V₃PtB₄ (Pmmm) ((001) plane strained biaxially by +3%) was studied in PBEsol+DMFT, where its calculated bandgap energy equals 0.0 eV.

CdTeMoO₆ (P4̄2₁m) (+3% [110] uniaxial strain, lateral dimensions fixed) was studied in r2SCAN+rVV10, where its calculated bandgap energy equals 3.4 eV. Experiment gives unstrained CdTeMoO6 (tetragonal, P-421m) a band gap of 3.59 eV.

HfZr₂C₂ (P3m1) was studied in BLYP, where its calculated bandgap energy equals 0.0 eV.

Within HSEsol, Rb₂LaReN₄ (I4̄) (with the lattice vectors of K₂LaReN₄) is found to have a calculated bandgap energy of 2.9 eV.

Within HSE03, Nb6AlGa (Pm-3) (on the lattice of Nb6AlSn) is found to have a calculated bandgap energy of 0.0 eV.

Within LMBJ, hafnium tungstate (HfW₂O₈) (P3̄m1) (+2% biaxial (0001) strain at constant perpendicular cell length) is found to have a calculated bandgap energy of 5.0 eV.

Within HSE06+D3, rhombohedral selenium (R3̄) (P = 4.5 GPa) (remark: doubtful: two programs disagree under rev-vdW-DF2) is found to have a calculated bandgap energy of 1.8 eV. When Se (rhombohedral (Se6 rings), R-3) at ambient pressure is measured, the band gap is 1.9 eV.

BeZnSn₂As₄ (I4̄2m) was studied in HSE, where its calculated bandgap energy equals 0.8 eV.

ZrV₂WN₂ (P2₁/m) was studied in HSE12s, where its calculated bandgap energy equals 0.0 eV.

Within HSE, CoOBr (Pmmn) is found to have a calculated bandgap energy of 2.2 eV.

Pt₄NiAg (P4/mmm) (AFM stacking of FM (110) layers) was studied in BEEF-vdW, where its calculated bandgap energy equals 0.0 eV.

Within HSE, In₄Ga₂N₃As₃ (P3m1) (+2.25% biaxial (0001) strain at constant perpendicular cell length) is found to have a calculated bandgap energy of 0.0 eV.